Simulation summary

(430)-oriented copper surface (Fm-3m, cubic), non-reconstructed, misoriented from the (110) plane; r2SCAN+rVV10 on rescaled PBEsol geometries (remark: not checked against measurements); surface energy σ: 2.15 J/m^2 [lab value: Cu (Fm-3m): mean surface energy 1.67 J/m² (solid-vapour, used for boundary data at 1065 C)]